Computed values

crystal  space group  theory  E_form [eV/atom]
K2MgCrF6  #127  r2SCAN+U  -3.22
RbNaFe2O4  #4  r²SCAN  -1.74
LiCu3I4  #215  r2SCAN+rVV10  -0.45
PoTe2  P-3m1  r2SCAN+rVV10  -0.02
K3Fe2O4Cl  #21  GGA-PBE  -1.41
Li10Co2O7  #119  r²SCAN  -1.78
Ba2Sr2Ta2O9  P-3m1  HSE06  -3.06
AuUO4  #14  r²SCAN  -2.08
Cs4Sn3I2Br10  #12  r2SCAN+rVV10  -1.33
Fe2CoSi2  #12  r²SCAN  -0.29
Nb4VSi3  #140  r²SCAN  -0.71
(PHClF)(PClF2)  P1  r2SCAN+D4  -1.47
KPbVO4  P-3m1  r²SCAN  -2.16
TaBO4  I41/a  r2SCAN+rVV10  -2.80
AgF3  #167  r²SCAN  -1.17
CoRhO2  R-3m  r²SCAN  -1.04